Computed values

the gas-phase dissociation Zn(iPr)⁻ → Zn + iPr⁻ was studied in ωB97M-V//ωB97X-D3(BJ) (remark: not checked against measurements), where its dissociation energy D_0 equals 1.36 eV.
Within ωB97M-V//ωB97X-D3(BJ), the gas-phase dissociation AuBr3⁺ (rearranged) → AuBr2⁺ (rearranged) + Br (remark: not checked against measurements; a ground state's spin is unsure) is found to have a dissociation energy D_0 of 1.80 eV.
Within ωB97M-V//ωB97X-D3(BJ), the gas-phase dissociation C2F5CN⁺ (much stretched) → CF2CN⁺ + CF3 (parent molecule: pentafluoropropionitrile) (remark: not checked against measurements; DFT may falsely share the charge between the ion's pieces) is found to have a dissociation energy D_0 of 0.92 eV.
Within ωB97M-V//ωB97X-D3(BJ), the gas-phase dissociation Al(SiH3)Cl⁻ → Al(SiH3) + Cl⁻ (remark: not checked against measurements) is found to have a dissociation energy D_0 of 2.07 eV.
Within ωB97M-V//ωB97X-D3(BJ), the gas-phase dissociation GeH3(OSiMe3)⁻ → GeH2(OSiMe3) + H⁻ (remark: not checked against measurements; the ion is at best metastable) is found to have a dissociation energy D_0 of 2.23 eV.
Within ωB97M-V//ωB97X-D3(BJ), the gas-phase dissociation NbF5(C2H4)⁺ (in loosely held pieces) → NbF4(C2H4) + F⁺ (remark: not checked against measurements; DFT may falsely share the charge between the ion's pieces) is found to have a dissociation energy D_0 of 12.47 eV.
the gas-phase dissociation YOCl⁺ → YO⁺ + Cl was studied in ωB97M-V//ωB97X-D3(BJ) (remark: not checked against measurements), where its dissociation energy D_0 equals 1.98 eV.
Within ωB97M-V//ωB97X-D3(BJ), the gas-phase dissociation InCl3(py)⁻ → InCl2(py) + Cl⁻ (py: pyridine) (remark: not checked against measurements) is found to have a dissociation energy D_0 of 1.81 eV.
Within ωB97M-V//ωB97X-D3(BJ), the SOCl₂ + O⁺ dissociation channel of isolated SO₂Cl₂⁺ (remark: not checked against measurements) is found to have a dissociation energy D_0 of 5.93 eV.
Within ωB97M-V//ωB97X-D3(BJ), the gas-phase dissociation AlMe(OMe)2⁻ → Al(OMe)2⁻ + CH3 (remark: not checked against measurements; the ion is at best metastable) is found to have a dissociation energy D_0 of 1.97 eV.
Within ωB97M-V//ωB97X-D3(BJ), P(O)H₂⁻(g) → PH₂(g) + O⁻(g) (remark: not checked against measurements) is found to have a dissociation energy D_0 of 5.03 eV.
Within ωB97M-V//ωB97X-D3(BJ), the gas-phase dissociation AlMe2(iPr)⁻ → AlMe(iPr) + CH3⁻ (remark: not checked against measurements; the ion is at best metastable) is found to have a dissociation energy D_0 of 3.49 eV.